{"compound": "manganese(III) arsenate (MnAsO4)", "space_group": "P2_1/c, #14", "system": "T = 600 K", "method": "r2SCAN+U", "lattice thermal conductivity along the a axis [W/mK]": 2.1, "lattice contribution to the b-axis thermal conductivity [W/mK]": 2.1, "κph ∥ c [W/mK]": 2.3}
{"compound": "Ba3Fe2TiO9", "space_group": "P63mc", "system": "at 300 K", "method": "r2SCAN+U", "phonon thermal conductivity (κph) [W/mK]": 3.3, "isotopically pure lattice thermal conductivity [W/mK]": 3.3, "phonon thermal conductivity κph in grains of size 100 nm [W/mK]": 2.5, "lattice thermal diffusivity (D_lat) [mm²/s]": 1.3, "isochoric heat capacity per unit volume [MJ/(m³ K)]": 2.60, "anharmonic phonon line width in % of frequency (heat-capacity-weighted average)": 2.8}
{"compound": "SrAcAl3O7", "space_group": "Cmm2, #35", "system": "T = 600 K", "method": "r2SCAN", "lattice thermal conductivity along the a axis [W/mK]": 2.2, "lattice contribution to the b-axis thermal conductivity [W/mK]": 2.6, "κph ∥ c [W/mK]": 1.8}
{"compound": "Sr3YIrO6", "space_group": "R-3c, #167", "system": "T = 300 K", "method": "r2SCAN", "phonon thermal conductivity (κph) [W/mK]": 5.4, "isotopically pure lattice thermal conductivity [W/mK]": 5.4, "phonon thermal conductivity κph in grains of size 100 nm [W/mK]": 4.0, "lattice thermal diffusivity (D_lat) [mm²/s]": 2.2, "isochoric heat capacity per unit volume [MJ/(m³ K)]": 2.42, "anharmonic phonon line width in % of frequency (heat-capacity-weighted average)": 1.8}